{"formula": "Be₅O₄Te(010) surface", "sg": "C222₁", "xc": "r2SCAN", "work function [eV]": 4.61}
{"formula": "Pd3Ag", "sg": "P63/mmc", "xc": "r2SCAN", "density [g/cm³]": 11.47, "cohesive energy [eV/atom]": 3.81, "states at Fermi level [per eV per atom]": 0.99}
{"formula": "brownmillerite-type Ca₂FeGaO₅", "xc": "HSE06", "magnetic moment [μB per atom]": 0.00}
{"formula": "YHf₂WRe₅(110) surface", "sg": "C222₁", "xc": "r2SCAN", "surface energy [J/m²]": 2.77}